First-principles data

fully passivated Si(100)-2×1 with one OH on each dimer atom along one side of the row and one H on each along the other, band of the rock of CH3 bonded to C (mixed with the skeletal bend at N bonded to two C and Hf; skeletal bend at Hf bonded to three N and O; the 3rd highest in wavenumber of 3 such; one mode per cell) at the reacting site after the step O-H* + Hf(NEtMe)4 → O-Hf(NEtMe)3* + HNEtMe, cell area 1.2 nm²
functional: PBEsol
remark: not checked against measurements; the product may have lower forms
per-cell infrared absorption intensity for light polarized normal to the surface: 0.8 km/mol

(101) surface of α-cristobalite SiO2 with 4.9 Q³ silanols/nm², band of the Si-O stretch of OH bonded to Si (mixed with the bend of OH bonded to Si; motion of the slab's own bonds; the lower in wavenumber of 2 such; one mode per cell) at the reacting site after the step O-H* + MoOCl4 → O-MoOCl3* + HCl, cell area 1.6 nm²
functional: r2SCAN+rVV10
remark: not checked against measurements; the product may have lower forms; less sure, as it couples to atoms that were held
per-cell infrared absorption intensity for light polarized normal to the surface: 9.4 km/mol